{"formula": "Si dangling bond (back-bonded to two Ge and one Si) near the HfO2/SiO2/Si0.75Ge0.25(001) interface with Si0.75Ge0.25 strained to Si", "case": "0.6 Å into the Si0.75Ge0.25 from interface 4, the lower (001) face of Si0.75Ge0.25 against SiO2, total charge 0, reaction: Si-H → bare Si + H in a nearby bond", "xc": "RPBE", "remark": "one path at one site in one model; the same calculation in HSE06 missed its lab check", "forward barrier height [eV]": 2.29, "reverse activation energy [eV]": 0.76, "reaction energy (negative = exothermic) [eV]": 1.54}
{"formula": "pristine Zn–O bond near the a-SiO2/a-InGaZnO4 interface (structural model 2)", "case": "0.1 Å into the amorphous SiO2 from interface 1, total charge 0, reaction: Zn-O + H2 → Zn-H + H-O", "xc": "HISS", "remark": "one path at one site in one model; may include a change elsewhere in the stack; not checked against measurements", "forward barrier height [eV]": 1.59, "reverse activation energy [eV]": 1.43, "reaction energy (negative = exothermic) [eV]": 0.17}
{"formula": "regular Si-N bond near the interface of nitrided SiO2 on Si(001)", "case": "1.5 Å into the amorphous SiO2 from interface 1, total charge 0, reaction: Si-N + H2O → Si-OH + H-N", "xc": "DFT-r2SCAN", "remark": "one path at one site in one model; not checked against measurements", "forward barrier height [eV]": 1.17, "reverse activation energy [eV]": 0.96, "reaction energy (negative = exothermic) [eV]": 0.21}
{"formula": "oxygen vacancy near the a-HfO2/a-Al2O3 interface", "case": "5.0 Å into the amorphous Al2O3 from interface 1, total charge 0, reaction: the O vacancy + H2 → 2 H on its cations", "xc": "DFT-r2SCAN", "remark": "one path at one site in one model; may include a change elsewhere in the stack; not checked against measurements", "forward barrier height [eV]": 0.52, "reverse activation energy [eV]": 3.68, "reaction energy (negative = exothermic) [eV]": -3.16}
{"formula": "an N dangling bond (backed by two Si and one Ga) near the interface of Si3N4 on the polar faces of Al0.25Ga0.75N", "case": "1.1 Å into the amorphous Si3N4 from interface 1, the metal face, (0001), of Al0.25Ga0.75N against Si3N4, total charge 0, reaction: N-H + H′2 → N-H′ + HH′", "xc": "HISS", "remark": "one path at one site in one model; an end point may not be fully relaxed; more than one step, with one saddle converged; the path dips below its start; not checked against measurements", "forward barrier height [eV]": 1.87}
{"formula": "O vacancy near the SiO2/strained-Si0.75Ge0.25(001) interface, strain set by Si", "case": "0.1 Å into the amorphous SiO2 from interface 1, total charge 0, reaction: Si-Si + HF → Si-F + H-Si", "xc": "RPBE", "remark": "one path at one site in one model; not checked against measurements", "forward barrier height [eV]": 1.62, "reverse activation energy [eV]": 2.42, "reaction energy (negative = exothermic) [eV]": -0.80}
{"formula": "O vacancy near the interface of SiO2 on the ±c polar faces of 4H-SiC", "case": "0.4 Å into the amorphous SiO2 from interface 2, the C face, (000-1), of 4H-SiC against SiO2, total charge 0, reaction: Si-C + H2O → Si-OH + H-C", "xc": "DFT-HSE06", "remark": "one path at one site in one model; not checked against measurements", "forward barrier height [eV]": 0.19, "reverse activation energy [eV]": 3.04, "reaction energy (negative = exothermic) [eV]": -2.85}
{"formula": "host-network oxygen near the interface of a-In3GaZn2O8 covered by a-Al2O3", "case": "5.2 Å into the amorphous Al2O3 from interface 1, total charge +1, reaction: O-H → H on another O, sought towards the channel's middle", "xc": "HISS", "remark": "one path at one site in one model; not checked against measurements", "forward barrier height [eV]": 0.52, "reverse activation energy [eV]": 0.75, "reaction energy (negative = exothermic) [eV]": -0.23}
{"formula": "Ga dangling bond with two As and one O back-bond near the Al2O3/cation-terminated In0.5Ga0.5As(001) interface", "case": "0.5 Å into the In0.5Ga0.5As from interface 1, the upper cation-terminated (001) face of In0.5Ga0.5As against Al2O3, total charge 0, reaction: Ga• + H2 → Ga-H + H", "xc": "DFT-HSE06", "remark": "one path at one site in one model; the released atom ends up bonded, not free; not checked against measurements", "forward barrier height [eV]": 0.93}
{"formula": "O3≡Ge• dangling bond near the GeO2/Ge(001) interface", "case": "3.7 Å into the amorphous GeO2 from interface 2, total charge 0, reaction: Ge-H → bare Ge + H on a nearby anion", "xc": "RPBE", "remark": "one path at one site in one model; not checked against measurements", "forward barrier height [eV]": 0.78, "reverse activation energy [eV]": 0.02, "reaction energy (negative = exothermic) [eV]": 0.76}
{"formula": "dangling bond on a silicon atom with two Si and one O nearest neighbors, in the vicinity of the interface of the Si(001)/SiO2/HfO2 stack", "case": "0.5 Å into the Si from interface 4, the lower (001) face of Si against SiO2, total charge 0, reaction: Si-H + H2O → Si-OH + H2", "xc": "RPBE", "remark": "one path at one site in one model; more than one step, with one saddle converged; not checked against measurements", "forward barrier height [eV]": 2.26}
{"formula": "host-network oxygen near the interface of a-InGaZnO4 covered by a-Al2O3", "case": "3.9 Å into the amorphous InGaZnO4 from interface 2, total charge +1, reaction: O-H → H on another O, sought towards the channel's middle", "xc": "DFT-HSE06", "remark": "one path at one site in one model; may include a change elsewhere in the stack; the reactants have a lower arrangement; not checked against measurements", "forward barrier height [eV]": 0.21}
{"formula": "silicon dangling bond with two Si neighbors and one O neighbor, near the interface between Si(001) and HfO2", "case": "0.6 Å into the Si from interface 2, the lower (001) face of Si against HfO2, total charge 0, reaction: Si-H + H′2 → Si-H′ + HH′", "xc": "HISS", "remark": "one path at one site in one model; the reactants have a lower arrangement; the same calculation in HSE06 missed its lab check", "forward barrier height [eV]": 1.84}
{"formula": "an N vacancy near the interface of Si3N4 on Si(001)", "case": "2.1 Å into the amorphous Si3N4 from interface 1, total charge +2, reaction: H in the N vacancy → the vacancy + H on a nearby anion", "xc": "HISS", "remark": "one path at one site in one model; more than one step, with one saddle converged; not checked against measurements", "forward barrier height [eV]": 2.07}
{"formula": "a Ga dangling bond (backed by three N) near the interface of SiO2 on the polar faces of GaN", "case": "0.7 Å into the GaN from interface 1, the Ga face, (0001), of GaN against SiO2, total charge 0, reaction: Ga-H + H2O → Ga-OH + H2", "xc": "DFT-HSE06", "remark": "one path at one site in one model; the molecule starts bonded to another atom; an end point may not be fully relaxed; more than one step, with one saddle converged; not checked against measurements", "forward barrier height [eV]": 2.67}
{"formula": "oxygen vacancy near the a-HfO2/a-In2O3 interface", "case": "0.6 Å into the amorphous In2O3 from interface 1, total charge +1, reaction: H in the O vacancy → the vacancy + H on a nearby anion", "xc": "DFT-r2SCAN", "remark": "one path at one site in one model; not checked against measurements", "forward barrier height [eV]": 1.13}
{"formula": "Ge dangling bond backed by two Si and one Ge near the interface of SiO2 on relaxed Si0.25Ge0.75(001)", "case": "0.9 Å into the Si0.25Ge0.75 from interface 1, total charge 0, reaction: Ge• + H2 → Ge-H + H", "xc": "LC-ωPBE", "remark": "one path at one site in one model; the released atom ends up bonded, not free; the same calculation in HSE06 missed its lab check", "forward barrier height [eV]": 1.09}
{"formula": "silicon dangling bond with two Si neighbors and one O neighbor, near the interface between Si(001) and Al2O3", "case": "0.6 Å into the Si from interface 1, the upper (001) face of Si against Al2O3, total charge 0, reaction: Si• + H2O → Si-OH + H", "xc": "DFT-HSE06", "remark": "one path at one site in one model; the released atom ends up bonded, not free; an end point may not be fully relaxed; more than one step, with one saddle converged; the path dips below its start; not checked against measurements", "forward barrier height [eV]": 0.29}
{"formula": "near-interface Ga dangling bond backed by three N, Al2O3 on Al0.25Ga0.75N(0001)", "case": "0.9 Å into the Al0.25Ga0.75N from interface 1, the Ga face, (0001), of Al0.25Ga0.75N against Al2O3, total charge 0, reaction: Ga-H + H′2 → Ga-H′ + HH′", "xc": "RPBE", "remark": "one path at one site in one model; not checked against measurements", "forward barrier height [eV]": 1.07, "reverse activation energy [eV]": 1.48, "reaction energy (negative = exothermic) [eV]": -0.40}
{"formula": "Si2N2O on Si(001)", "case": "Si dangling bond (backed by three Si, a centre of the Pb family) near the interface, 0.8 Å into the Si from interface 1, total charge +1, reaction: among the atoms of Si-H + H in a bond of the channel, a step that breaks Si-H and forms Si-Si and H-H", "xc": "DFT-HSE06", "remark": "one path at one site in one model; a more direct path may be much lower; the H2 is bound to the site; this method missed its lab check", "forward barrier height [eV]": 1.14, "reverse activation energy [eV]": 0.57}
{"formula": "an N dangling bond (backed by two Si) near the interface of Si3N4 on the polar faces of GaN", "case": "1.8 Å into the amorphous Si3N4 from interface 2, the N face, (000-1), of GaN against Si3N4, total charge 0, reaction: N-H → bare N + H on a nearby anion", "xc": "DFT-HSE06", "remark": "one path at one site in one model; not checked against measurements", "forward barrier height [eV]": 1.26, "reverse activation energy [eV]": 1.17, "reaction energy (negative = exothermic) [eV]": 0.09}
{"formula": "an O vacancy near the interface of amorphous Al2O3 on β-Ga2O3(-201)", "case": "1.1 Å into the amorphous Al2O3 from interface 1, total charge +2, reaction: H in the O vacancy + H on a nearby anion → the vacancy + H2", "xc": "DFT-HSE06", "remark": "one path at one site in one model; the reactants have a lower arrangement; not checked against measurements", "forward barrier height [eV]": 0.48}
{"formula": "Ge dangling bond back-bonded to three Ge atoms near the SiO2/Ge(001) interface", "case": "0.7 Å into the Ge from interface 1, total charge +1, reaction: Ge-H + H in a bond of the channel → bare Ge + H2", "xc": "DFT-HSE06", "remark": "one path at one site in one model; not checked against measurements", "forward barrier height [eV]": 0.87, "reverse activation energy [eV]": 0.75, "reaction energy (negative = exothermic) [eV]": 0.12}
{"formula": "oxygen vacancy near the a-HfO2/a-In3GaZn2O8 interface", "case": "6.0 Å into the amorphous HfO2 from interface 2, total charge +2, reaction: H in the O vacancy + H on a nearby anion → the vacancy + H2", "xc": "HISS", "remark": "one path at one site in one model; not checked against measurements", "forward barrier height [eV]": 2.09, "reverse activation energy [eV]": 0.55, "reaction energy (negative = exothermic) [eV]": 1.54}
{"formula": "oxygen vacancy near the a-HfO2/a-InGa3Zn2O8 interface", "case": "0.7 Å into the amorphous InGa3Zn2O8 from interface 2, total charge +2, reaction: H in the O vacancy + H on a nearby anion → the vacancy + H2", "xc": "HISS", "remark": "one path at one site in one model; the reactants have a lower arrangement; the start differs between HSE06 and r2SCAN; not checked against measurements", "forward barrier height [eV]": 0.93, "reaction energy (negative = exothermic) [eV]": 0.72}
{"formula": "Si4O5N2 on Si(001)", "case": "Si dangling bond (backed by three Si, a centre of the Pb family) near the interface, 0.9 Å into the Si from interface 1, total charge 0, reaction: Si• + H2 → Si-H + H", "xc": "RPBE", "remark": "one path at one site in one model; the released atom ends up bonded, not free; the reactants have a lower arrangement; the same calculation in HSE06 missed its lab check", "forward barrier height [eV]": 0.12, "reaction energy (negative = exothermic) [eV]": -0.15}
{"formula": "SiO2 on biaxially strained Si0.5Ge0.5(001) (in-plane lattice constant of Si)", "case": "Si dangling bond (backed by two Si and one Ge, a model of the Pb1 centre) near the interface, 1.0 Å into the Si0.5Ge0.5 from interface 1, total charge 0, reaction: Si• + H2 → Si-H + H", "xc": "r2SCAN+rVV10", "remark": "one path at one site in one model; the same calculation in HSE06 missed its lab check", "forward barrier height [eV]": 1.22, "reverse activation energy [eV]": 0.08, "reaction energy (negative = exothermic) [eV]": 1.14}
{"formula": "host-network oxygen near the interface of a-InGaZn4O7 covered by a-HfO2", "case": "1.0 Å into the amorphous HfO2 from interface 1, total charge +1, reaction: O-H → H on another O, sought towards the channel's middle", "xc": "HISS", "remark": "one path at one site in one model; not checked against measurements", "forward barrier height [eV]": 0.32, "reverse activation energy [eV]": 0.40, "reaction energy (negative = exothermic) [eV]": -0.07}
{"formula": "an N dangling bond (backed by three Ga) near the interface of Al2SiO5 on GaN(0001)", "case": "1.1 Å into the GaN from interface 2, the N face, (000-1), of GaN against Al2SiO5, total charge 0, reaction: N• + H2 → N-H + H", "xc": "r2SCAN+rVV10", "remark": "one path at one site in one model; the start was held apart, and is no minimum; a doubtful saddle; no saddle lies above both ends; the released atom ends up bonded, not free; not checked against measurements", "forward barrier height [eV]": 0.00}